Calculated properties

Within PBE, Ba2ZnB6O12 (space group R-3) is found to have an average electron effective mass of 0.54 m0.
Hf2O8TiZr (space group Cmm2, no. 35) (uniaxial strain ε = -3% along [100]) was studied in PBE (remark: doubtful), where its average electron effective mass equals 1.67 m0.
Within PBE, zinc-blende hafnium carbide (uniaxial strain ε = -1.5% along [001]) (remark: doubtful) is found to have an average electron effective mass of 0.58 m0.
BiO6Pb2Ta (space group Fm-3m, no. 225) was studied in RPBE, where its average electron effective mass equals 0.35 m0.
Zn3P2 (zinc phosphide) (space group Ia-3, no. 206) was studied in PBEsol (remark: doubtful: the gap is so narrow that the bands may be inverted), where its average electron effective mass equals 0.25 m0.
Within MS2, CsCl-type cesium bromide (space group Pm-3m, no. 221) is found to have an average electron effective mass of 0.33 m0.
AlO5YZr (space group Amm2, no. 38) (pressurized to 6 GPa) was studied in MS2, where its average electron effective mass equals 0.65 m0.
Ga2O4Pb (space group Cc, no. 9) (-0.75% (001) biaxial strain) was studied in GLLB-SC, where its average electron effective mass equals 0.96 m0.
A 2D sheet of Sb2Te3 (antimony telluride) (biaxial strain ε∥ = +3%) was studied in PBEsol+D3(BJ), where its average electron effective mass equals 0.09 m0.
Within revTPSS, BaSrTi2O6 (BST50) (space group Pm, no. 6) (uniaxial strain ε = +1.5% along [100]) is found to have an average electron effective mass of 0.73 m0.
Within PBE+D3(BJ), S4SnTi (space group P-3m1, no. 164) (ε_biax = +2.4% in the (0001) plane, all other strains zero) is found to have an average electron effective mass of 0.78 m0.
Ge3Si3N8 (space group Pm) (+1.5% biaxial strain in the (001) plane, other dimensions held) was studied in r2SCAN, where its average electron effective mass equals 0.35 m0.